DFT results

- gaseous GeH2(thf), name: dihydrido(tetrahydrofuran)germanium: ωB97M-V without VV10//ωB97X-D3(BJ) (remark: not checked against measurements) α<sub>iso</sub> (static, electronic) 13.7 Å3